crystal; space group; functional; remark; energy relative to the P4/mmm order with 100% unlike pairs [meV/atom]
Ru2CoNiAl4; Immm; SCAN; doubtful: it includes the strain energy of another functional's geometry; 8.837